Q: What does PBEsol give for the band of the O-H stretch of OH bonded to La and Si (one mode per cell) at the reacting site before the step La-O-H* + HfCl4 → La-O-HfCl3* + HCl (earlier: LaCp3 binds at O-H and loses Cp as CpH, then H2O replaces the grafted group's Cp with OH, releasing CpH (twice)) on hydroxylated α-cristobalite SiO₂(101) (single silanols, 4.9 OH/nm²) (simulation cell of 1.6 nm²) (remark: other bonds also changed, which the equation doesn't show)?
A: The bond length averaged over the stretching bonds is 0.976 angstrom.